- half-Heusler TiPtGe(100) surface in F-43m, terminated by a half layer of Pt over TiGe, from the bulk band edges: hybrid DFT (HSE06) E_vac − E_CBM 3.33 eV
- (NH4)2PaF7 in P21/c, (100) surface, ending in half a plane of H2F2 over H, from the bulk band edges: r²SCAN+rVV10 E_vac − E_CBM 3.79 eV
- K2LiAlP2(101) surface in Ibam, terminated by KP over LiAl, from the bulk band edges: DFT (r2SCAN) E_vac − E_CBM 1.27 eV
- layered perovskite RbLaNb2O7(010) surface in Imma, terminated by a half layer of Rb over O, from the bulk band edges: hybrid DFT (HSE06) E_vac − E_CBM 2.09 eV
- CaAg2(CO3)2(0001) surface in R-3, terminated by Ag over CO3, from the bulk band edges: DFT (r2SCAN) E_vac − E_CBM 3.83 eV
- Cs2PSe5(001) surface in P-1, terminated by Se over Cs, from the bulk band edges: r²SCAN+rVV10 E_vac − E_CBM 2.62 eV
- rock-salt NiO(210) surface, terminated by NiO over NiO, from the bulk band edges: r²SCAN+U E_vac − E_CBM 2.10 eV [lab value: NiO (Fm-3m): electron affinity = 1.8 eV (given as conduction band level)]
- CdZnS2 in Pmc21, (100) surface, ending in CdS over ZnS, from the bulk band edges: hybrid DFT (HSE06) E_vac − E_CBM 3.81 eV